Compound  Symmetry  Case  Method  Remark  Result
ordered InP₀.₂₅Sb₀.₇₅  R3m, #160  -  HSE06  -  heat of formation -0.21 eV atom⁻¹
Al₂BP₃  P3m1, #156  (0001) in-plane biaxial strain of -0.5%  DD-PBE0  -  calculated smallest direct gap 1.966 eV
ordered Mg₀.₅Cd₀.₅S₀.₂₅Te₀.₇₅  Cm, #8  external pressure of 1.5 GPa  WC  -  V/N 29.9 Å³/atom
ScSb₂Se₄Br  C2/m, #12  -  PBEsol  -  electron effective mass 0.26 m_e
GaPtV  P6₃/mmc, #194  -  MS0  not the ground state; doubtful  V/N 14.1 Å³/atom
SnPb₃S₄  R-3m, #166  (0001) in-plane biaxial strain of +1.2%  SevenNet-0 (machine-learned potential)  -  V/N 26.8 Å³/atom
2H-vanadium disulfide  -  -  r²SCAN+D3(BJ)  -  lowest optical phonon frequency at Γ (imaginary shown as negative) 32.89 cm⁻¹
Ga₂WV₃C₂  P3m1, #156  -  PBEsol  -  V/N 12.0 Å³/atom
NiPtCo₄  P6/mmm, #191  external pressure of 6 GPa  PBEsol  -  net magnetic moment μ 1.32 μB per atom
GaInSSe  R3m  -  PBEsol  -  compression modulus 52 GPa
Ti₂HfGeO₈  P2/m, #10  -  PBEsol  -  lowest optical phonon frequency at Γ (imaginary shown as negative) 49.13 cm⁻¹
ordered Al₀.₅Ga₁.₅NAs  P3m1, #156  -  PET-MAD-S 1.6 (machine-learned potential)  without LO-TO splitting  maximum zone-center phonon frequency (no LO-TO splitting) 647 cm⁻¹
platinum(II) sulfide  P4₂/m, #84  under uniaxial strain of -3% in the [110] direction  PET-MAD-S 1.6 (machine-learned potential)  -  elastic strain energy 6.957 meV atom⁻¹; uniaxial stress (+ tensile, − compressive) -4.211 GPa
lead(IV) sulfide  R-3m, #166  cell parameters taken from SnS₂  r²SCAN+D3(BJ)  without LO-TO splitting  maximum zone-center phonon frequency (no LO-TO splitting) 313 cm⁻¹
Mo₅Ti  C2/m, #12  -  HSE06  -  calculated energy gap 0.00 eV
Sr2LaTaO6  R-3  -  SevenNet-0 (machine-learned potential)  without LO-TO splitting  maximum zone-center phonon frequency (no LO-TO splitting) 736 cm⁻¹